Calculated properties

Fm-3m K2PtCl6(110) on Fd-3m Si(110), fit 2 | r2SCAN+rVV10 with HSE06 band edges | valence band offset ΔE_v (positive if lower in Si): -1.72 eV | conduction band offset ΔE_c (positive if lower in Si): 0.0855 eV